DFT results

PBEsol on HSE06 geometries gives an O monovacancy in corundum (aluminum oxide) (charge -1, spin 1/2, about C1 symmetry, nucleus: Al with 3 O at 1.92 to 2.03 Å, 2.68 Å from the atom with the most spin) (remark: this charge is never the stable one) a quadrupole coupling eQVzz/h of ²⁷Al of 10.9 MHz and a net spin on the atom (in its Voronoi cell) of 0.210 electrons.